With r²SCAN+U, we obtain for NiWO4 [P2/c] a C46 of -25.5 GPa.
With DFT (r2SCAN), we obtain for RhSbO4 [P21/c] a C46 of -54.7 GPa.
Calculations on Co₇La₃B₂ [C2/m] with DFT (r2SCAN) yield a C11 of 140 GPa, a C12 of 71.2 GPa, a C13 of 59.4 GPa, a C22 of 200 GPa, a C23 of 85.4 GPa and a C33 of 197 GPa.
With DFT (r2SCAN), we obtain for W₂V₂TaSi₁₀ [I4/mmm] a C11 of 341 GPa, a C12 of 143 GPa, a C13 of 100 GPa, a C33 of 497 GPa, a C44 of 220 GPa and a C66 of 209 GPa.
Calculations on C₁₄H₂₄CuN₂O₁₀S₄ [P1̄] with r²SCAN+rVV10 yield a C24 of 7.7 GPa, a C25 of 5.7 GPa, a C26 of 4.5 GPa, a C34 of -1.0 GPa, a C35 of -1.9 GPa and a C36 of -1.2 GPa.
Calculations on GaSbO3 [R-3] with r²SCAN+rVV10 yield a C11 of 195 GPa, a C12 of 64.3 GPa, a C13 of 13.6 GPa, a C33 of 25.4 GPa, a C44 of 11.9 GPa and a C14 of 2.7 GPa.
Calculations on Cu₂CsIBrCl [P2₁/m] with r²SCAN+rVV10 yield a C46 of 1.9 GPa.
Calculations on LaCF [C2/m] with DFT (r2SCAN) yield a C46 of 5.5 GPa.
Calculations on YVSe4 [P-1] with r²SCAN+rVV10 yield a C24 of 0.0 GPa, a C25 of -1.0 GPa, a C26 of -2.8 GPa, a C34 of 1.3 GPa, a C35 of 2.2 GPa and a C36 of 1.0 GPa.
Calculations on Mg₇Sr₃Ge₄ [C2/m] with DFT (r2SCAN) yield a C44 of 42.0 GPa, a C55 of 30.1 GPa, a C66 of 40.1 GPa, a C15 of -1.4 GPa, a C25 of -0.8 GPa and a C35 of 2.3 GPa.
Calculations on FeNi6Rh [P-6m2] with DFT (r2SCAN) yield a C11 of 356 GPa, a C12 of 158 GPa, a C13 of 137 GPa, a C33 of 372 GPa and a C44 of 60.2 GPa.
Calculations on Ag3SiF8 [C222] with DFT (r2SCAN) (remark: elastically unstable) yield a C11 of 23.3 GPa, a C12 of 20.0 GPa, a C13 of 27.8 GPa, a C22 of 36.4 GPa, a C23 of 39.0 GPa and a C33 of 103 GPa.